crystal; space group; system; method; remark; result
GeSi₃; No. 59; point defect V_Si× (next to 2 Ge and 2 Si), 32-atom cell; DFT-r2SCAN; -; "mean outward shift of the defect site's first shell of neighbours -0.242 Å; largest shift of a host atom 0.390 Å"
Fr4OCl2; I4/mmm; -; DFT-r2SCAN; -; "lattice constant a 5.878 Å; lattice constant c 17.82 Å"
InAlTe₃; No. 14; (010) surface plane, 12.2 Å film; HSE03; -; calculated band gap 1.4 eV
hexagonal perovskite BaNiO₃; -; point defect Ta_Ni, 1 in 6; EV93; -; "net spin moment of the cell 0.999 μB; largest spin moment on one atom 0.348 μB"
HfPtGe; No. 62; point defect Ptᵢ×, 24-atom cell, from the pure elements; DFT-r2SCAN; -; defect formation energy 4.4 eV
Y₈GaSe₄S₃; No. 166; point defect Br_Se (site 2 of 2), 1 in 8; DFT-PBEsol; -; density of states within about 0.4 eV of the Fermi level 0.376 states/eV per atom
Mg5PdAg4; -; (101) film, about 13 Å thick ({510} on the underlying cubic axes), with Cu for the outermost Ag; DFT-HSE06; -; density of states within about 0.2 eV of the Fermi level 0.277 states/eV per atom
B2 RuAl; Pm-3m; -; DFT-r2SCAN; -; density of states within about 0.4 eV of the Fermi level 0.736 states/eV per atom
Fe₆Pt₂PdNi; No. 99; point defect Ru_Fe (site 1 of 6), 4.17% Ru; SOGGA; -; "density of states within about 0.4 eV of the Fermi level 0.964 states/eV per atom; spin polarisation near the Fermi level -36.16 %; net spin moment of the cell 68.77 μB; largest spin moment on one atom 2.950 μB"
Ti₆C₃S₂; No. 12; -; PBEsol+DMFT; -; "largest lasting moment of a d shell in the paramagnet 0.103 μB; largest instantaneous moment of a d shell 1.565 μB; mass enhancement of the quasiparticles 1.172"
Mn₃B₂; No. 127; -; DFT-r2SCAN; doubtful: it includes the strain energy of another functional's geometry; energy of formation -0.3 eV per atom
NaZr₂AsTe₂; No. 166; point defect Ta_Zr, 1 in 8; DFT-PBEsol; -; substitution energy 2.1 eV
IrCo₃; No. 187; (112̄0) surface plane, 6.4 Å film; DFT-HSE06; -; net moment 1.7 μB per atom
CaIr2B2; Fddd; -; rMS-RPBEl; -; calculated band gap 0.0 eV
CdZn₇S₆Se₂; No. 156; point defect V_Zn× (site 4 of 7), 48-atom cell; r2SCAN+rVV10; doubtful: the moment doesn't fit the electron count, so bands are partly filled on this k-mesh; "net spin moment of the cell 0.750 μB; largest spin moment on one atom 0.099 μB"
SrPO₃F; No. 14; -; DFT-HSE06; -; volume 14 Å³ per atom
HfNiSi; No. 166; point defect Hf_Ni× (7-fold site), 36-atom cell, from the pure elements; DFT-r2SCAN; -; defect formation energy 5.8 eV
Ca₂Au₃Al₄Si₂; No. 65; -; MACE-MPA-0 (machine-learned potential); -; lowest optical phonon at the zone centre (negative if imaginary) 53.14 cm⁻¹
Au₄CuGa; No. 65; -; DFT-r2SCAN; -; density of states within about 0.2 eV of the Fermi level 0.286 states/eV per atom
AuSn; No. 62; (001) surface plane, 5.6 Å film; DFT-PBEsol; -; work function 4.4 eV
CaYSeS; No. 160; (112̄0) surface plane, 9.9 Å film; DFT-r2SCAN; -; "mean distance to the nearest neighbour 2.746 Å; distance between the film's outermost nuclei 8.246 Å; shortest distance between two atoms 2.637 Å"
MgYScPd₃; No. 139; -; WC; -; "density of states within about 0.4 eV of the Fermi level 0.513 states/eV per atom; energy of mixing from MgSc2Pd3 and MgY2Pd3 in the P4/mmm structure 18.22 meV/atom"
Ba2Zn4AlSn3; P-4m2; -; optB88-vdW; -; density of states within about 0.4 eV of the Fermi level 0.299 states/eV per atom
Mg₂Co₃CuO₈; No. 160; -; optB88-vdW; -; largest spin moment on one atom 0.418 μB
Hf₂TaNi; No. 123; (110) surface plane, 6.6 Å film; PET-OMat-S (machine-learned potential); -; surface energy 1.7 J/m²
Sn₈GeSi₇; No. 81; point defect In_Sn (site 2 of 4), 1 in 16; r2SCAN+rVV10; -; substitution energy 0.2 eV
chalcopyrite CuBSe₂; No. 122; point defect Ir_Cu, 1 in 8; r2SCAN-L; doubtful: it includes the strain energy of another functional's geometry; substitution energy 2.5 eV
LaScZn₂; No. 123; (110) surface plane, 4.9 Å film; r2SCAN+SOC; -; density of states within about 0.2 eV of the Fermi level 1.210 states/eV per atom
Ag₂VAsO₆; No. 2; point defect Ge_As, 1 in 4; DFT-r2SCAN; -; "lattice constant a 6.269 Å; lattice constant b 6.437 Å; lattice constant c 7.141 Å; mean distance from the doped site to its 4 nearest neighbours 1.755 Å; change in volume per atom -0.554 %"
CdZnTe₂; No. 26; (110) surface plane, 7.7 Å film; PBEsol+D3(BJ); -; calculated band gap 1.5 eV
Nb₃W₃PtAl; No. 146; -; BEEF-vdW; -; "density of states within about 0.4 eV of the Fermi level 1.062 states/eV per atom; energy of mixing from W6PtAl and Nb6PtAl in the Pm-3 structure 32.00 meV/atom"
Y₂Pd₃AuZn₁₀; No. 8; -; DFT-PBEsol; -; density of states within about 0.4 eV of the Fermi level 0.395 states/eV per atom